We ran DFT-PBEsol on Ba2TaZrO6 [P4/mmm] (at 5 GPa) and found that its DOS near E_F (about ±0.2 eV) is 0.180 states/eV per atom. We ran DFT-PBE on In7BAs8 [Pmm2] (remark: doubtful: it includes the strain energy of another functional's geometry) and found that its formation energy per atom is -0.10 eV per atom. When BiLiO3 [R-3c] is calculated with SevenNet-l3i5 (machine-learned potential), the volume per atom is 12.6 Å^3/atom. When Ni6FeMn [P4/mmm] (+0.5% biaxial strain in the (100) plane) is calculated with DFT-PBE, the DOS near E_F (about ±0.2 eV) is 0.702 states/eV per atom, the spin polarization around the Fermi energy is -42.47 %, the maximum local spin moment is 3.297 Bohr magnetons and the strain-induced change in total energy is 0.345 meV/atom.